First-principles data

* ZnSb2 [P41212, #92], temperature: 300: r2SCAN+rVV10 lattice thermal conductivity in its best direction at 300 K by the Boltzmann equation in r2SCAN 6.89 W/(m K), mean lattice thermal conductivity with one isotope of each element at 300 K by the Boltzmann equation in r2SCAN 6.37 W/(m K), share of the heat-carrying phonons' scattering that is by four-phonon collisions at 300 K by the Boltzmann equation in r2SCAN 8.8 %, free path beyond which half of the heat is carried at 300 K by the Boltzmann equation in r2SCAN 191.3 nm, lattice thermal conductivity along a at 300 K by the Boltzmann equation in r2SCAN 6.89 W/(m K), lattice thermal conductivity along b at 300 K by the Boltzmann equation in r2SCAN 6.89 W/(m K)
* ZnCdK2P2 [Pmma, #51], temperature: 300: r2SCAN+rVV10 lattice thermal conductivity in its best direction at 300 K by the Boltzmann equation in r2SCAN 3.52 W/(m K), mean lattice thermal conductivity with one isotope of each element at 300 K by the Boltzmann equation in r2SCAN 2.68 W/(m K), share of the heat-carrying phonons' scattering that is by four-phonon collisions at 300 K by the Boltzmann equation in r2SCAN 18.9 %, free path beyond which half of the heat is carried at 300 K by the Boltzmann equation in r2SCAN 19.0 nm, lattice thermal conductivity along a at 300 K by the Boltzmann equation in r2SCAN 1.22 W/(m K), lattice thermal conductivity along b at 300 K by the Boltzmann equation in r2SCAN 3.52 W/(m K)